DFT results

We ran r2SCAN on N on P's site next to a vacancy of Ga in zinc-blende GaP in F-43m (charge -1, C3v symmetry, local vibrational mode: the highest of 2, 2-fold degenerate) (remark: the cell may be too small) and found that its harmonic wavenumber is 630 cm-1, its harmonic wavenumber (64-site cell, one k-point) is 652 cm-1 and its harmonic wavenumber (¹⁵N in place of ¹⁴N at the defect's N) is 610 cm-1. We ran rev-vdW-DF2 on Cl/NbSi2(10-12) (adatom, Si-terminated surface, preadsorbed N at 3.9 nm⁻²) (cell cross-section 1.53 nm^2) (remark: the surface itself rearranges; the layer rearranges into a lower form than its reference; the search may have missed a lower arrangement of the layer) and found that its net Bader charge on the adsorbate is -0.71 e, its work function change on adsorption is -0.03 eV and its highest harmonic wavenumber of the adsorbate is 266 cm-1. When a Ga atom (bonded to 4 O at 1.82 to 1.86 Å) in amorphous ternary oxide containing indium and gallium in a mole ratio of 1 to 5 (pristine structure from quench run 3) is calculated with LAK on r²SCAN geometries (remark: such values missed their lab check; a learned potential made the glass), the quadrupole coupling C_Q of ⁷¹Ga is -14.7 MHz. We ran rev-vdW-DF2 on the band of the symmetric N-H stretch of NH2 bonded to Hf and N (one mode per cell) at the reacting site after the step N-HfCl3* + N2H4 → N-HfCl2(NHNH2)* + HCl (earlier: HfCl4 binds at N-H and loses Cl as HCl) on β-Si3N4(0001) with 6.0 NH2 and 6.0 NH per nm² (1.5 nm² cell) (remark: not checked against measurements; the product may have lower forms) and found that its infrared intensity (per cell, field normal to the surface) is 0.2 km/mol. When the O(As)–Se(As) complex in zinc blende gallium arsenide in F-43m, #216 (charge +1, spin 1/2, about Cs symmetry, nucleus: Ga with 2 As at 2.46 Å and 1 Se at 2.58 Å, with the most spin) is calculated with DD-PBE0 on HSE06 geometries (remark: this charge is never the stable one; the isotropic part lacks core polarization), the isotropic ⁶⁹Ga hyperfine coupling a is 2177 MHz and the axial ⁶⁹Ga hyperfine coupling b (A∥ = a + 2b) is 67.5 MHz. When the reaction Ta-O + CH3OH → Ta-OCH3 + H-O of one molecule with one Ta-O bond in vitreous Ta2O5 (site selected as typical, Ta–O distance 1.84 Å, first shell of 6 O for the attacked Ta and 2 Ta for the leaving O, Ta–O–Ta = 145°) is calculated with r²SCAN+rVV10 (remark: not checked against measurements; a learned potential made the glass; other bonds change too; the search is unsure in glasses with a metal; includes a lasting rearrangement of the glass), the energy of the molecule beside the bond before it reacts (relative to the free gas and the empty glass) is 0.38 eV. When an F atom (bonded to Ti; one of 4 alike) of intact adsorbed TiF4 on (101) face of alpha-cristobalite SiO2 with 2.4 O-bound trimethylsilyl groups and 2.4 OH groups per square nanometre (at a coverage of 0.61/nm²) is calculated with HSE06 ΔSCF on r²SCAN+rVV10 geometries (remark: not checked against measurements; one of several forms of this termination), the core-level F 1s binding-energy shift (relative to F bonded to Ti in gaseous TiF4) is -2.33 eV. When an O atom (bonded to 2 In and 1 Zn at 1.94 to 2.10 Å) in amorphous ternary oxide containing indium and zinc in a mole ratio of 2 to 1 (pristine structure from quench run 3) is calculated with LAK on r²SCAN geometries (remark: such values missed their lab check; a learned potential made the glass), the quadrupole coupling C_Q of ¹⁷O is 4.74 MHz.